First-principles data

Interstitial N in wurtzite ZnO (P63mc) (charge +1, spin 1, about Cs symmetry) was studied in HSE, where its net spin on all the N atoms equals 1.16 electrons, its net spin on all the O atoms equals 0.71 electrons and its net spin on all the Zn atoms equals 0.13 electrons.

Within DD-PBE0 on HSE06 geometries, a defect pair of antisite N on the O sublattice and a vacant O site in sinoite (disilicon dinitride oxide) (Q = 0, S = 1/2, point group ~Cs) is found to have a net spin on all the N atoms of 0.99 electrons, a net spin on all the O atoms of 0.01 electrons and a net spin on all the Si atoms of 0.01 electrons.

The Si self-interstitial in beta-silicon nitride (Q = -1, S = 1/2, point group ~Cs) was studied in DD-PBE0 on HSE06 geometries, where its net spin on all the N atoms equals 0.29 electrons and its net spin on all the Si atoms equals 0.71 electrons.

N at an interstitial site in α-quartz silica (charge state 0, total spin 1/2, approximate point group C1) was studied in r²SCAN on HSE06 geometries, where its net spin on all the N atoms equals 0.37 electrons, its net spin on all the O atoms equals 0.61 electrons and its net spin on all the Si atoms equals 0.02 electrons.

A defect pair of substitutional N and substitutional Zn in Si (silicon) (Q = 0, S = 1/2, point group ~Cs) was studied in r²SCAN on HSE06 geometries, where its net spin on all the N atoms equals 0.01 electrons, its net spin on all the Si atoms equals 0.89 electrons and its net spin on all the Zn atoms equals 0.10 electrons.

A N dopant on an O site in rutile tin dioxide (P4_2/mnm) (charge state +2, total spin 1/2, approximate point group C1) was studied in PBEsol on HSE06 geometries (remark: this charge is never the stable one), where its net spin on all the N atoms equals 0.71 electrons, its net spin on all the O atoms equals 0.28 electrons and its net spin on all the Sn atoms equals 0.01 electrons.